DFT results

interstitial H near the interface of SiO2 on relaxed Si0.75Ge0.25(001), 0.2 Å into the Si0.75Ge0.25 from interface 1, bonded to 2 Si at charge +1, bonded to 1 Si at charge -1 by HISS (remark: one site in one model; a metastable level in HSE06; its depth differs with its charge; the same calculation in HSE06 missed its lab check) => E(0/-1) − EV, with EV of Si0.75Ge0.25 0.80 eV
Hf on Si's site near the interface of pseudomorphic Si0.75Ge0.25 on Si(001), 2.1 Å into the Si0.75Ge0.25 from interface 1, at a site bonded to 4 Si by HISS (remark: one site in one model; one charge is only metastable; includes a wider rearrangement of the stack) => E(+2/0) − EV, with EV of Si0.75Ge0.25 -0.32 eV
B on Si's site near the interface of HfO2/SiO2 on Si0.75Ge0.25(001) strained to Si, 0.0 Å into the Si0.75Ge0.25 from interface 1, the upper (001) face of Si0.75Ge0.25 against SiO2 by HSE06 (remark: one site in one model; this method missed its lab check) => E(0/-1) − EV, with EV of Si0.75Ge0.25 0.33 eV